Computed values

(2×1)-reconstructed Si(100) surface with one H per dimer atom, of which 5.1 per nm² are then replaced with F, recoil ejection of SiF from the surface, 8.61 eV of recoil energy imparted along the outward normal to the entire SiF moiety, attached via 3 Si–Si bonds with its Si lying 1.52 Å beneath the topmost atom, 1.18 nm² simulation cell, 0 K, single run by r²SCAN molecular dynamics → restoring force on SiF at 100.3 fs 0.73 eV/Å, restoring force on SiF at 125.8 fs 0.49 eV/Å